germanium monoxide (GeO) (space group Pmn2₁) (600 K) was studied in r²SCAN+rVV10, where its median speed (heat carriers along the worst direction) equals 1.3 km/s and its median lifetime (heat carriers along the worst direction) equals 14 ps.
SbTeSe₃ (space group P2₁/m) was studied in r²SCAN+rVV10, where its states at Fermi level with spin-orbit coupling equals 0.39 per eV per atom.